DFT results

ωB97M-V/SMD//B3LYP-D4 run on aqueous cleavage of the Si-H bond of SiH(SiH3)2-H (a cluster model of silicon) by F⁻ with NH4⁺, 3 extra explicit H2O, [preassociated etchant] = 1 M, associative mechanism (remark: this method missed its lab check) finished: Gibbs free energy of the reactant complex relative to the separated reactants at 25 °C = 27.4 kJ/mol, Gibbs free energy change at 25 °C from the separated reactants to transition state 1 (Si-F bond-forming step) = 68.0 kJ/mol, free energy of the adduct intermediate relative to the isolated reactants at 25 °C = 59.9 kJ/mol, ΔG‡ of TS2 (Si–H scission with H transfer, 25 °C) measured from the separated reactants = 100.5 kJ/mol, G(product complex) − G(separated reactants) at 25 °C = -6.7 kJ/mol
ωB97M-V/C-PCM//B3LYP-D4 run on breaking of the Si-O bond in a cluster model of SiO2, Si(OSiH3)2(OCH3)-OSiH3, on reaction with OH⁻ in the aqueous phase, explicit solvation by 3 further H2O, 1 mol dm⁻³ etchant, by an associative mechanism (remark: this method missed its lab check) finished: Gibbs free energy of the reactant complex relative to the separated reactants at 25 °C = 41.1 kJ/mol, Gibbs free energy change at 25 °C from the separated reactants to transition state 1 (Si-O bond-forming step) = 51.2 kJ/mol, free energy of the adduct intermediate relative to the isolated reactants at 25 °C = -3.2 kJ/mol, ΔG(isolated reactants → transition state 2) for cleavage of the Si–O bond at 25 °C = 24.6 kJ/mol, G(product complex) − G(separated reactants) at 25 °C = -13.3 kJ/mol
LC-ωPBE-D3(BJ)/SMD//B3LYP-D4 run on aqueous cleavage of the Si-Si bond of Si(OSiH3)3-SiH3 (a cluster model of silicon under its native oxide) by F⁻, explicit solvation by 3 further H2O, 1 mol dm⁻³ etchant, by an associative mechanism (remark: this method missed its lab check) finished: Gibbs free energy of the reactant complex relative to the separated reactants at 25 °C = 49.0 kJ/mol, free energy of intermediate 1 (adduct) at 25 °C with respect to the separated reactants = 38.0 kJ/mol, Gibbs free energy of TS2 (Si–Si bond cleavage) relative to the separated reactants at 25 °C = 83.3 kJ/mol, Gibbs energy of the 2nd intermediate with respect to the infinitely separated reactants at 25 °C (bond ruptured, new group attached to the centre) = 65.8 kJ/mol, Gibbs free energy change at 25 °C from the isolated reactants to the third transition state (transfer of hydrogen) = 81.8 kJ/mol, G(product complex) − G(separated reactants) at 25 °C = -66.2 kJ/mol
LC-ωPBE-D3(BJ)/SMD//B3LYP-D4 run on aqueous-phase Si–H bond breaking induced by OH⁻ in the Si(GeH3)3–H cluster representing SiGe, explicit solvation by 3 further H2O, 1 mol dm⁻³ etchant, by an associative mechanism (remark: this method missed its lab check) finished: Gibbs free energy of the reactant complex relative to the separated reactants at 25 °C = 32.0 kJ/mol, Gibbs free energy change at 25 °C from the separated reactants to transition state 1 (Si-O bond-forming step) = 63.0 kJ/mol, free energy of intermediate 1 (adduct) at 25 °C with respect to the separated reactants = 43.5 kJ/mol, ΔG(isolated reactants → transition state 2) for cleavage of the Si–H bond at 25 °C = 87.1 kJ/mol, Gibbs energy of the 2nd intermediate with respect to the infinitely separated reactants at 25 °C (bond ruptured, new group attached to the centre) = 70.1 kJ/mol, G(product complex) − G(separated reactants) at 25 °C = -51.1 kJ/mol
LC-ωPBE-D3(BJ)/SMD//B3LYP-D4 run on the aqueous cleavage of the Si-N bond of Si(NH2)2F-NHSiH3 (a cluster model of silicon nitride) by water, no further explicit waters, etchant at 1 mol/L, associative path (remark: this method missed its lab check) finished: Gibbs free energy of the reactant complex relative to the separated reactants at 25 °C = 9.8 kJ/mol, Gibbs energy of activation for TS1 measured from the separated reactants (Si-O formation and H transfer, 25 °C) = 86.1 kJ/mol, free energy of intermediate 1 (adduct) at 25 °C with respect to the separated reactants = -30.8 kJ/mol, Gibbs energy ΔG of transition state 2 (transfer of hydrogen) relative to the infinitely separated reactants at 25 °C = 83.1 kJ/mol, free energy of intermediate 2 (an adduct) with respect to the isolated reactants at 25 °C = 35.9 kJ/mol, ΔG‡ for Si-N bond cleavage via TS3 measured from the separated reactants at 25 °C = 43.4 kJ/mol
PBE0-D3(BJ)/SMD//B3LYP-D4 run on the aqueous cleavage of the Ge-Ge bond of GeH(GeH3)(OH)-GeH3 (a cluster model of germanium) by HF2⁻, 3 further explicit waters, etchant at 1 mol/L, direct path with no adduct (remark: this method missed its lab check) finished: Gibbs free energy of the reactant complex relative to the separated reactants at 25 °C = 21.7 kJ/mol, free energy ΔG at 25 °C of the first activated complex, in which Ge-F forms as Ge-Ge breaks, taking the separated reactants as zero = 120.0 kJ/mol, ΔG(INT) relative to isolated reactants (bond cleaved, new group on central atom, T = 25 °C) = 116.3 kJ/mol, Gibbs energy ΔG at 25 °C of transition state 2 (2 hydrogen transfers) referenced to infinitely separated reactants = 124.6 kJ/mol, G(product complex) − G(separated reactants) at 25 °C = 21.1 kJ/mol
r2SCAN-D4/SMD//B3LYP-D4 run on aqueous cleavage of the Si-O bond of Si(CH(CH3)2)(OH)2-OSiH3 (a cluster model of a low-k film or a silane's monolayer) by acid hydrolysis with H3O⁺, explicit solvation by 3 further H2O, 1 mol dm⁻³ etchant, by an associative mechanism (remark: this method missed its lab check; probably too high, as the hydronium must stay beside the bond) finished: Gibbs free energy of the reactant complex relative to the separated reactants at 25 °C = 26.3 kJ/mol, free energy of the adduct intermediate relative to the isolated reactants at 25 °C = 94.0 kJ/mol, G(product complex) − G(separated reactants) at 25 °C = 40.5 kJ/mol
LC-ωPBE-D3(BJ)/SMD//B3LYP-D4 run on aqueous oxidation of the Si-H bond of Si(SiH3)2F-H (a cluster model of silicon) by H2O2 with HF, +3 explicit H2O, [preassociated etchant] = 1 M, one-step oxidation (remark: this method missed its lab check) finished: Gibbs free energy of the reactant complex relative to the separated reactants at 25 °C = 19.1 kJ/mol, free energy barrier from the separated reactants at 25 °C for forming Si–O and H–O bonds and breaking Si–H and O–O bonds with transfer of 4 H = 120.5 kJ/mol, G(product complex) − G(separated reactants) at 25 °C = -427.8 kJ/mol
ωB97M-V/C-PCM//B3LYP-D4 run on breaking of the Si-O bond in a cluster model of SiO2, Si(OSiH3)2F-OSiH3, on reaction with HF2⁻ in the aqueous phase, explicit solvation by 3 further H2O, 1 mol dm⁻³ etchant, by an associative mechanism (remark: this method missed its lab check) finished: Gibbs free energy of the reactant complex relative to the separated reactants at 25 °C = 34.0 kJ/mol, Gibbs free energy change at 25 °C from the separated reactants to transition state 1 (Si-F bond-forming step) = 39.2 kJ/mol, free energy of intermediate 1 (adduct) at 25 °C with respect to the separated reactants = 15.5 kJ/mol, ΔG‡ of TS2 measured from the separated reactants at 25 °C (Si–F formation with 3 H transfers) = 57.0 kJ/mol, free energy of intermediate 2 (an adduct) with respect to the isolated reactants at 25 °C = 22.4 kJ/mol, ΔG‡ for Si-O bond cleavage via TS3 measured from the separated reactants at 25 °C = 28.4 kJ/mol
r2SCAN-D4/SMD//B3LYP-D4 run on breaking of the Si-Ge bond in a cluster model of SiGe, Si(GeH3)3-GeH3, on reaction with HF2⁻ in the aqueous phase, explicit solvation by 3 further H2O, 1 mol dm⁻³ etchant, by an associative mechanism (remark: this method missed its lab check) finished: Gibbs free energy of the reactant complex relative to the separated reactants at 25 °C = 29.2 kJ/mol, Gibbs energy change at 25 °C on going from the separated reactants to transition state 1 (Si-F formation accompanied by 2 H transfers) = 69.4 kJ/mol, free energy of intermediate 1 (adduct) at 25 °C with respect to the separated reactants = 65.1 kJ/mol, ΔG(isolated reactants → transition state 2) for cleavage of the Si–Ge bond at 25 °C = 104.4 kJ/mol, Gibbs energy of the 2nd intermediate with respect to the infinitely separated reactants at 25 °C (bond ruptured, new group attached to the centre) = 94.0 kJ/mol, G(product complex) − G(separated reactants) at 25 °C = -10.8 kJ/mol
PBE0-D3(BJ)/SMD//B3LYP-D4 run on aqueous-phase oxidation of the silicon–germanium bond in Si(GeH3)(OH)2-GeH3 (a model cluster for SiGe) using H2O2 as the oxidant along with HCl, 3 more explicit waters, c(etchant) = 1 mol/L, etchant preassembled, oxidation in multiple steps (remark: this method missed its lab check) finished: Gibbs free energy of the reactant complex relative to the separated reactants at 25 °C = 4.7 kJ/mol, Gibbs energy of activation for TS1 measured from the separated reactants (Si-O formation and H transfer, 25 °C) = 58.8 kJ/mol, free energy of the adduct intermediate relative to the isolated reactants at 25 °C = 51.8 kJ/mol, ΔG(TS2) vs. separated reactants (Ge–O forming, Si–Ge and O–O breaking, H transfer, 25 °C) = 78.8 kJ/mol, G(product complex) − G(separated reactants) at 25 °C = -454.7 kJ/mol
r2SCAN-D4/SMD//B3LYP-D4 run on reaction [Al(OH)3–OSi(OH)3]⁻(aq) + HF(aq) (Al–O cleavage, Al silicate cluster model), 3 extra explicit H2O, [etchant] = 1 M, incoming ligand coordinates to the metal first (remark: this method missed its lab check; includes the metal's uptake of water; the metal may hold too few waters; forms with a further bridge, which can be much lower, were left out) finished: Gibbs free energy of the reactant complex relative to the separated reactants at 25 °C = -16.4 kJ/mol, Gibbs free energy change at 25 °C from the separated reactants to transition state 1 (Al-F bond-forming step) = 17.9 kJ/mol, relative free energy ΔG of IM1 at 25 °C (bond still intact, new ligand other than water at the metal centre, separated reactants taken as zero) = -46.6 kJ/mol, Gibbs energy ΔG at 25 °C of transition state 2 (2 hydrogen transfers) referenced to infinitely separated reactants = 8.2 kJ/mol, Gibbs free energy change at 25 °C from the separated reactants to the second intermediate, with the bond intact and a new non-water ligand on the metal center = -7.2 kJ/mol, G(product complex) − G(separated reactants) at 25 °C = -27.1 kJ/mol
DLPNO-CCSD(T)/CBS//B3LYP-D4 plus ωB97M-V/SMD solvation run on Si-O bond breaking by F⁻ in the water-solvated Si(OSiH3)2(CH3)-OSiH3 cluster model of a low-dielectric-constant organosilicate, explicit solvation by 3 further H2O, 1 mol dm⁻³ etchant, by an associative mechanism (remark: this method missed its lab check) finished: Gibbs free energy of the reactant complex relative to the separated reactants at 25 °C = 48.8 kJ/mol, Gibbs free energy change at 25 °C from the separated reactants to transition state 1 (Si-F bond-forming step) = 64.1 kJ/mol, free energy of the adduct intermediate relative to the isolated reactants at 25 °C = 52.3 kJ/mol, ΔG(isolated reactants → transition state 2) for cleavage of the Si–O bond at 25 °C = 87.4 kJ/mol, G(product complex) − G(separated reactants) at 25 °C = 64.9 kJ/mol
ωB97M-V/C-PCM//B3LYP-D4 run on aqueous cleavage of the Ti-N bond of Ti(OH)3-NHTi(OH)3 (a cluster model of the oxidised surface of a nitride of Ti) by acetic acid, 3 extra explicit H2O, [etchant] = 1 M, incoming ligand coordinates to the metal first (remark: this method missed its lab check; includes the metal's uptake of water; the metal may hold too few waters; forms with a further bridge, which can be much lower, were left out) finished: Gibbs free energy of the reactant complex relative to the separated reactants at 25 °C = -22.8 kJ/mol, Gibbs free energy change at 25 °C from the separated reactants to transition state 1 (Ti-O bond-forming step) = -6.1 kJ/mol, Gibbs free energy change from the separated reactants to the bond-intact intermediate bearing a new non-water ligand on the metal center at 25 °C = -22.8 kJ/mol, ΔG(isolated reactants → transition state 2) for cleavage of the Ti–N bond at 25 °C = -23.0 kJ/mol, G(product complex) − G(separated reactants) at 25 °C = -75.5 kJ/mol
ωB97M-V/SMD//B3LYP-D4 run on oxidative attack of H2O2 on the Ge–Si bond of the GeH(SiH3)(OH)–SiH3 cluster model of SiGe in water, reactants plus 3 explicit H2O, etchant conc. 1 M, multistep oxidative route (remark: this method missed its lab check) finished: Gibbs free energy of the reactant complex relative to the separated reactants at 25 °C = 18.8 kJ/mol, Gibbs energy change at 25 °C on going from the separated reactants to transition state 1 (Si-O formation accompanied by 2 H transfers) = 84.4 kJ/mol, G_rel of the first intermediate (uncleaved bond) at 25 °C, referenced to the free reactants = 54.1 kJ/mol, ΔG(isolated reactants → transition state 2) for cleavage of the Ge–Si bond at 25 °C = 87.0 kJ/mol, G_rel of Int2 (bond cleaved without replacement, T = 25 °C, isolated reactants as zero) = 49.9 kJ/mol, Gibbs energy of the third transition state relative to the separated reactants (Ge-O forms and O-O breaks, 25 °C) = 81.9 kJ/mol
ωB97M-V/SMD//B3LYP-D4 run on hydrolytic cleavage of the Si-Si bond of SiH2(OH)-SiH(SiH3)2 in liquid water (cluster model for Si), direct reaction in pure water with 3 more waters included explicitly, no intermediate adduct (remark: this method missed its lab check) finished: Gibbs free energy of the reactant complex relative to the separated reactants at 25 °C = 13.9 kJ/mol, G_TS1 − ΣG(isolated reactants) at 25 °C (forming Si–O and breaking Si–Si with H transfer) = 81.0 kJ/mol, ΔG(INT) relative to isolated reactants (bond cleaved, new group on central atom, T = 25 °C) = 58.2 kJ/mol, Gibbs energy ΔG of transition state 2 (transfer of hydrogen) relative to the infinitely separated reactants at 25 °C = 59.9 kJ/mol, G(product complex) − G(separated reactants) at 25 °C = -81.4 kJ/mol
ωB97M-V/C-PCM//B3LYP-D4 run on breaking of the Si-O bond in a cluster model of SiO2, Si(OSiH3)2Cl-OSiH3, on reaction with OH⁻ in the aqueous phase, explicit solvation by 3 further H2O, 1 mol dm⁻³ etchant, by an associative mechanism (remark: this method missed its lab check) finished: Gibbs free energy of the reactant complex relative to the separated reactants at 25 °C = 48.1 kJ/mol, Gibbs energy of activation for TS1 measured from the separated reactants (Si-O formation and H transfer, 25 °C) = 59.7 kJ/mol, free energy of the adduct intermediate relative to the isolated reactants at 25 °C = -17.8 kJ/mol, G(TS2) − G(separated reactants) for Si–O bond breaking with H transfer at 25 °C = 27.0 kJ/mol, G(product complex) − G(separated reactants) at 25 °C = -22.1 kJ/mol
LC-ωPBE-D3(BJ)/SMD//B3LYP-D4 run on the aqueous cleavage of the Si-N bond of Si(CH3)(OH)2-NHSiH3 (a cluster model of SiCN) by H3PO4, 3 further explicit waters, etchant at 1 mol/L, associative path (remark: this method missed its lab check) finished: Gibbs free energy of the reactant complex relative to the separated reactants at 25 °C = 16.6 kJ/mol, Gibbs free energy change at 25 °C from the separated reactants to transition state 1 (Si-O bond-forming step) = 44.5 kJ/mol, free energy of the adduct intermediate relative to the isolated reactants at 25 °C = 7.1 kJ/mol, ΔG(isolated reactants → transition state 2) for cleavage of the Si–N bond at 25 °C = 12.8 kJ/mol, G(product complex) − G(separated reactants) at 25 °C = -35.6 kJ/mol
ωB97M-V/C-PCM//B3LYP-D4 run on Si(OSiH3)(OH)2–CH3 + H3O⁺(aq) (Si–C acid hydrolysis, low-k OSG cluster model), reactants plus 3 explicit H2O, etchant conc. 1 M, dissociative mechanism (remark: this method missed its lab check; probably too high, as the hydronium must stay beside the bond) finished: Gibbs free energy of the reactant complex relative to the separated reactants at 25 °C = 32.4 kJ/mol, Gibbs energy of the first transition state relative to the separated reactants (Si-C breaks and H transfer, 25 °C) = 174.2 kJ/mol, ΔG of INT relative to isolated reactants at 25 °C (bond broken, vacated site empty) = 146.4 kJ/mol, G(product complex) − G(separated reactants) at 25 °C = -41.3 kJ/mol
r2SCAN-D4/SMD//B3LYP-D4 run on breaking of the Ge-Si bond in a cluster model of SiGe, Ge(SiH3)F2-SiH3, on reaction with HF2⁻ in the aqueous phase, explicit solvation by 3 further H2O, 1 mol dm⁻³ etchant, by an associative mechanism (remark: this method missed its lab check) finished: Gibbs free energy of the reactant complex relative to the separated reactants at 25 °C = 13.5 kJ/mol, Gibbs energy change at 25 °C on going from the separated reactants to transition state 1 (Ge-O formation accompanied by 2 H transfers) = 45.1 kJ/mol, free energy of intermediate 1 (adduct) at 25 °C with respect to the separated reactants = 26.5 kJ/mol, Gibbs energy of the second transition state relative to the separated reactants (Ge-F forms, Ge-O breaks and H transfer, 25 °C) = 57.8 kJ/mol, free energy of intermediate 2 (an adduct) with respect to the isolated reactants at 25 °C = 3.9 kJ/mol, Gibbs free energy change from the separate reactants to transition state 3 (forming the Ge–F bond and transferring H) at 25 °C = 64.5 kJ/mol
PBE0-D3(BJ)/SMD//B3LYP-D4 run on the aqueous cleavage of the Ta-O bond of TaO(OH)2-OTaO(OH)2 (a cluster model of Ta2O5) by H2O2 (keeping its O-O bond), 3 further explicit waters, etchant at 1 mol/L, a path on which the metal first binds the new group (remark: this method missed its lab check; includes the metal's uptake of water; the metal may hold too few waters; forms with a further bridge, which can be much lower, were left out) finished: Gibbs free energy of the reactant complex relative to the separated reactants at 25 °C = -50.5 kJ/mol, Gibbs free energy change at 25 °C from the separated reactants to transition state 1 (Ta-O bond-forming step) = -27.9 kJ/mol, relative free energy ΔG of IM1 at 25 °C (bond still intact, new ligand other than water at the metal centre, separated reactants taken as zero) = -39.1 kJ/mol, Gibbs free energy change at 25 °C from the separated reactants to the second intermediate, with the bond intact and a new non-water ligand on the metal center = -57.7 kJ/mol, Gibbs free energy change from the separate reactants to transition state 3 (forming the Ta–O bond and transferring H) at 25 °C = -30.3 kJ/mol, free-energy change from the separated reactants to the third intermediate at 25 °C (scissile bond intact, incoming non-water group coordinated to the metal) = -87.6 kJ/mol
ωB97M-V/SMD//B3LYP-D4 run on F⁻-induced Si–N bond scission in Si(NH2)2F-NHSiH3 (a cluster representing silicon nitride) in water, 1 further explicit water, etchant at 1 mol/L, associative path (remark: this method missed its lab check; with so few waters the separated reactants lie too high, so the etchant seems too reactive) finished: Gibbs free energy of the reactant complex relative to the separated reactants at 25 °C = 12.3 kJ/mol, Gibbs free energy change at 25 °C from the separated reactants to transition state 1 (Si-F bond-forming step) = 24.3 kJ/mol, free energy of the adduct intermediate relative to the isolated reactants at 25 °C = -26.1 kJ/mol, G(TS2) − G(separated reactants) for Si–N bond breaking with H transfer at 25 °C = 59.8 kJ/mol, G(product complex) − G(separated reactants) at 25 °C = -43.7 kJ/mol
ωB97M-V/C-PCM//B3LYP-D4 run on silicon nitride Si-N hydrolysis (aqueous, H2PO4⁻-assisted, cluster model Si(NH2)3-N(SiH3)2), explicit solvation by 3 further H2O, 1 mol dm⁻³ etchant, by an associative mechanism (remark: this method missed its lab check) finished: Gibbs free energy of the reactant complex relative to the separated reactants at 25 °C = 34.8 kJ/mol, Gibbs free energy change at 25 °C from the separated reactants to transition state 1 (Si-O bond-forming step) = 76.6 kJ/mol, free energy of intermediate 1 (adduct) at 25 °C with respect to the separated reactants = 37.8 kJ/mol, free energy of intermediate 2 (an adduct) with respect to the isolated reactants at 25 °C = 13.3 kJ/mol, Gibbs free energy change at 25 °C from the isolated reactants to the third transition state (transfer of hydrogen) = 43.4 kJ/mol, Gibbs energy of the third reaction intermediate (adduct) minus the summed Gibbs energies of the individual reactants at 25 °C = 38.9 kJ/mol
r2SCAN-D4/SMD//B3LYP-D4 run on the aqueous cleavage of the B-O bond of B(OH)2-OPO(OH)2 (a cluster model of borophosphosilicate glass) by HF, 3 further explicit waters, etchant at 1 mol/L, associative path (remark: this method missed its lab check) finished: Gibbs free energy of the reactant complex relative to the separated reactants at 25 °C = -12.2 kJ/mol, Gibbs energy of activation for TS1 measured from the separated reactants (B-F formation and H transfer, 25 °C) = 12.7 kJ/mol, free energy of the adduct intermediate relative to the isolated reactants at 25 °C = -26.0 kJ/mol, ΔG(isolated reactants → transition state 2) for cleavage of the B–O bond at 25 °C = -4.9 kJ/mol, G(product complex) − G(separated reactants) at 25 °C = -23.3 kJ/mol
PBE0-D3(BJ)/SMD//B3LYP-D4 run on breaking of the Sc-N bond in a cluster model of ScN, Sc(OH)2(H2O)-NHSc(OH)2(H2O), on reaction with OH⁻ in the aqueous phase, 3 more waters included explicitly, 1 mol dm⁻³ etchant, proceeds by hydrolysis (remark: this method missed its lab check; includes the metal's uptake of water; the metal may hold too few waters; forms with a further bridge, which can be much lower, were left out) finished: Gibbs free energy of the reactant complex relative to the separated reactants at 25 °C = -58.0 kJ/mol, Gibbs energy of the transition state relative to the separated reactants (Sc-N breaks and H transfer, 25 °C) = -23.0 kJ/mol, G(product complex) − G(separated reactants) at 25 °C = -99.6 kJ/mol
r2SCAN-D4/SMD//B3LYP-D4 run on the aqueous cleavage of the Sc-O bond of Sc(OH)2(H2O)-OSc(OH)2(H2O) (a cluster model of Sc2O3) by OH⁻, 3 further explicit waters, etchant at 1 mol/L, hydrolysis (remark: this method missed its lab check; includes the metal's uptake of water; the metal may hold too few waters; forms with a further bridge, which can be much lower, were left out) finished: Gibbs free energy of the reactant complex relative to the separated reactants at 25 °C = -88.4 kJ/mol, activation free energy ΔG‡ for breaking the Sc-O bond at 25 °C (referenced to infinitely separated reactants) = -41.6 kJ/mol, G(product complex) − G(separated reactants) at 25 °C = -52.6 kJ/mol
PBE0-D3(BJ)/SMD//B3LYP-D4 run on aqueous Ga-O scission with HF as the etching species (GaF2(H2O)-OGa(OH)2(H2O) cluster for Ga2O3), 3 extra explicit H2O, [etchant] = 1 M, incoming ligand coordinates to the metal first (remark: this method missed its lab check; includes the metal's uptake of water; the metal may hold too few waters; forms with a further bridge, which can be much lower, were left out) finished: Gibbs free energy of the reactant complex relative to the separated reactants at 25 °C = -11.9 kJ/mol, Gibbs energy of activation for TS1 measured from the separated reactants (Ga-F formation and H transfer, 25 °C) = 1.0 kJ/mol, Gibbs free energy change from the separated reactants to the bond-intact intermediate bearing a new non-water ligand on the metal center at 25 °C = -24.1 kJ/mol, ΔG(isolated reactants → transition state 2) for cleavage of the Ga–O bond at 25 °C = -0.7 kJ/mol, G(product complex) − G(separated reactants) at 25 °C = -19.6 kJ/mol
LC-ωPBE-D3(BJ)/SMD//B3LYP-D4 run on aqueous-phase oxidation of Si(OH)3-H at the Si-H bond by the HO2⁻ anion, reactants plus 3 explicit H2O, etchant conc. 1 M, multistep oxidative route (remark: this method missed its lab check) finished: Gibbs free energy of the reactant complex relative to the separated reactants at 25 °C = -6.9 kJ/mol, Gibbs free energy change at 25 °C from the separated reactants to transition state 1 (Si-O bond-forming step) = 20.6 kJ/mol, free energy of the adduct intermediate relative to the isolated reactants at 25 °C = 9.1 kJ/mol, free energy of the second transition state (H–O bond forming, Si–H and O–O bonds breaking, hydrogen transfer) with respect to the isolated reactants at 25 °C = 78.6 kJ/mol, G(product complex) − G(separated reactants) at 25 °C = -449.0 kJ/mol
ωB97M-V/C-PCM//B3LYP-D4 run on Ge-H oxidation step for SiGe in aqueous PAA (peracetic acid) modeled with the GeH(SiH3)(OH)-H cluster, 3 extra explicit waters, c(etchant) = 1 mol/L, oxidation in one step (remark: this method missed its lab check) finished: Gibbs free energy of the reactant complex relative to the separated reactants at 25 °C = 25.7 kJ/mol, G(product complex) − G(separated reactants) at 25 °C = -358.3 kJ/mol
ωB97M-V/C-PCM//B3LYP-D4 run on aqueous cleavage of the Si-O bond of Si(OH)2-O in the ring Si(OH)2O(SiH2O) (a cluster model of strained SiO2) by acid hydrolysis with H3O⁺, explicit solvation by 3 further H2O, 1 mol dm⁻³ etchant, by an associative mechanism (remark: this method missed its lab check; probably too high, as the hydronium must stay beside the bond) finished: Gibbs free energy of the reactant complex relative to the separated reactants at 25 °C = 37.3 kJ/mol, Gibbs free energy change at 25 °C from the separated reactants to transition state 1 (Si-O bond-forming step) = 51.6 kJ/mol, free energy of intermediate 1 (adduct) at 25 °C with respect to the separated reactants = 53.7 kJ/mol, Gibbs energy ΔG of transition state 2 (transfer of hydrogen) relative to the infinitely separated reactants at 25 °C = 47.3 kJ/mol, free energy of intermediate 2 (an adduct) with respect to the isolated reactants at 25 °C = 44.2 kJ/mol, ΔG‡(TS3) relative to separated reactants (Si–O scission + 3 H transfers, 25 °C) = 51.5 kJ/mol
r2SCAN-D4/SMD//B3LYP-D4 run on breaking of the Ge-O bond in a cluster model of GeO2, Ge(OGeH3)(OH)2-OGeH3, on reaction with F⁻ in the aqueous phase, explicit solvation by 3 further H2O, 1 mol dm⁻³ etchant, by an associative mechanism (remark: this method missed its lab check) finished: Gibbs free energy of the reactant complex relative to the separated reactants at 25 °C = 9.6 kJ/mol, Gibbs free energy change at 25 °C from the separated reactants to transition state 1 (Ge-F bond-forming step) = 24.1 kJ/mol, free energy of the adduct intermediate relative to the isolated reactants at 25 °C = 6.0 kJ/mol, free energy of the second transition state (Ge–O bond breaking and 2 hydrogen transfers) with respect to the isolated reactants at 25 °C = 51.6 kJ/mol, G(product complex) − G(separated reactants) at 25 °C = 11.9 kJ/mol
LC-ωPBE-D3(BJ)/SMD//B3LYP-D4 run on the aqueous oxidation of the Si-Ge bond of SiH2(OH)-Ge(GeH3)3 (a cluster model of SiGe) by H2O2, 3 further explicit waters, etchant at 1 mol/L, multistep oxidation (remark: this method missed its lab check) finished: Gibbs free energy of the reactant complex relative to the separated reactants at 25 °C = 23.5 kJ/mol, free energy of intermediate 1 (adduct) at 25 °C with respect to the separated reactants = 81.1 kJ/mol, free energy of intermediate 2 (an adduct) with respect to the isolated reactants at 25 °C = 42.1 kJ/mol, Gibbs energy of the third transition state relative to the separated reactants (Ge-O forms, Si-Ge breaks, O-O breaks and H transfer, 25 °C) = 105.5 kJ/mol, G(product complex) − G(separated reactants) at 25 °C = -415.2 kJ/mol